compound	symmetry	functional	result
YRh3Ge2	P63/mmc	DFT-r2SCAN	closest Rh–Ge contact distance 2.50 Å; closest Y–Rh contact distance 2.97 Å
K6Sn3As5	Pmmn	r2SCAN+rVV10	closest Sn–As contact distance 2.60 Å; closest K–As contact distance 3.27 Å
In₂Ca₅	Ibam	DFT-r2SCAN	closest Ca–In contact distance 3.23 Å
Mo₂VSi	P4₂/mmc	DFT-r2SCAN	V–V nearest-neighbor distance 2.37 Å; Mo–Mo nearest-neighbor distance 2.42 Å; closest Mo–Si contact distance 2.66 Å
Y2Ir3GaSi4	P-4m2	DFT-r2SCAN	closest Ir–Si contact distance 2.34 Å; closest Ga–Si contact distance 2.50 Å; closest Y–Si contact distance 3.10 Å
RaSeO3	P21/m	DFT-r2SCAN	closest Se–O contact distance 1.70 Å; closest Ra–O contact distance 2.86 Å
V3Zn4	P63/m	DFT-r2SCAN	V–V nearest-neighbor distance 2.65 Å; closest V–Zn contact distance 2.66 Å
PdCoAgO₄	Imma	r2SCAN+U	closest Co–O contact distance 1.92 Å; closest Pd–O contact distance 2.04 Å; closest Ag–O contact distance 2.15 Å
LaBN	Cmcm	DFT-r2SCAN	closest B–N contact distance 1.46 Å; closest La–N contact distance 2.56 Å
Mn₂K₅S₆	C2/c	r2SCAN+rVV10	closest Mn–S contact distance 2.17 Å; closest K–S contact distance 3.06 Å
TiMgCsF₆	Imma	r2SCAN+U	closest Mg–F contact distance 1.94 Å; closest Ti–F contact distance 1.95 Å; closest Cs–F contact distance 3.09 Å
La3Au3Sb4	I-43d	r2SCAN+rVV10	closest Au–Sb contact distance 2.84 Å; closest La–Au contact distance 3.11 Å
ScRuPdAl	Pmmm	DFT-r2SCAN	closest Pd–Al contact distance 2.69 Å; closest Sc–Ru contact distance 2.69 Å
Mg2CdIO6	R3	DFT-r2SCAN	closest I–O contact distance 1.97 Å; closest Mg–O contact distance 2.04 Å; closest Cd–O contact distance 2.23 Å
GaIn₄IrY	P4/mmm	DFT-r2SCAN	closest Ir–In contact distance 2.74 Å; closest In–Ga contact distance 3.17 Å; closest Y–In contact distance 3.17 Å
Pa₃CeCs₃Se₈	R3̄m	r2SCAN+rVV10	closest Pa–Se contact distance 2.91 Å; closest Ce–Se contact distance 2.98 Å; closest Cs–Se contact distance 3.58 Å
NpHgTl₂Br₆	R3	r2SCAN+U	closest Np–Br contact distance 2.77 Å; closest Tl–Br contact distance 3.31 Å; closest Tl–Hg contact distance 3.52 Å
Ti12NbSn3	Pmmm	DFT-r2SCAN	Ti–Ti nearest-neighbor distance 2.50 Å; closest Ti–Nb contact distance 2.83 Å; closest Ti–Sn contact distance 2.89 Å
SnIn₂Co	Cmcm	DFT-r2SCAN	closest Co–Sn contact distance 2.49 Å; closest Co–In contact distance 2.68 Å
TiCs₂P₂	Ibam	r2SCAN+rVV10	closest Ti–P contact distance 2.39 Å; closest Cs–P contact distance 3.60 Å
Ir₂GdB₂	Fddd	DFT-r2SCAN	closest Ir–B contact distance 2.07 Å; closest Gd–B contact distance 2.98 Å
Rh₄SrAs₂	P4₂/mnm	DFT-r2SCAN	closest Rh–As contact distance 2.50 Å; closest Sr–As contact distance 3.00 Å
Li2FeV(PO4)2	P21/m	r2SCAN+U	closest P–O contact distance 1.52 Å; closest Fe–O contact distance 2.07 Å; closest Li–O contact distance 2.08 Å; closest V–O contact distance 2.12 Å
Rb2TeO4	C2/m	DFT-r2SCAN	closest Te–O contact distance 1.82 Å; closest Rb–O contact distance 2.83 Å